Simulation summary

## SnGe$_5$Se$_2$Te$_4$ (Cm)
DFT (PBE) results
formation energy: -0.16 eV per atom

## Pb2BiTaO6 (Pmm2)
MACE-MPA-0 (machine-learned potential) results
remark: doubtful: it includes the strain energy of another functional's geometry
formation energy: -1.85 eV per atom